DFT results

formula, space group, method, density of states within about 0.4 eV of the Fermi level [states/eV per atom]
Mo2ZrTi2N5, C2/m, DFT-PBE, 0.438